DFT-r2SCAN predicts that SrCaPb2TeSe2S in Pm, #6 has an average electron effective mass of 0.25 m₀.

rSCAN gives Zn2Mg2SeTe3 in R3m, #160 (ε_[11-20] = +2%, uniaxial) a calculated VBM–CBM gap of 1.90 eV.